Calculated properties

| compound | space group | system | method | density of states within about 0.2 eV of the Fermi level [states/eV per atom] |
|---|---|---|---|---|
| rhombohedral PbGeSe3 | R3m, #160 | on the lattice of PbSiSe3 | TPSS | 0.310 |
| trigonal NiCuAl3 | P3m1, #156 | at 5 GPa | PBE | 0.194 |